Calculated properties

Formula  Symmetry  Functional  Mixing energy relative to InP and GaP in the F-43m structure [meV per atom]
In3GaP4  P-43m  DFT (LDA)  12.86
luzonite-type InGa3P4  P-43m  GFN1-xTB (tight binding)  -98.56